First-principles data

- Hf4Ti4C5 (hafnium titanium carbide) in C2/m: revTPSS (remark: doubtful: it includes the strain energy of another functional's geometry) mixing energy relative to Hf8C5 and Ti8C5 in the R-3m structure 30.26 meV/atom
- Hf2Ti6C5 in R-3m: revTPSS (remark: doubtful: it includes the strain energy of another functional's geometry) mixing energy relative to Hf8C5 and Ti8C5 in the R-3m structure 13.74 meV/atom